Calculated properties

InRbCs2F6 in Fm-3m, No. 225 | r²SCAN, of the electrons alone, at long wavelengths | refractive index 1.473 | birefringence 0.000
ThSiO4 in I41/amd | r²SCAN, of the electrons alone, at long wavelengths | refractive index 1.872 | birefringence 0.058 [expt.: refractive index = 1.8 (thorite, at 589 nm)]
ordered K1.5Na0.5AuAs in P21/m, No. 11 | r²SCAN, of the electrons alone, at long wavelengths | refractive index 2.737 | birefringence 0.971
ZnPbS2 in Pnma, No. 62 | r²SCAN, of the electrons alone, at long wavelengths | refractive index 2.712 | birefringence 0.079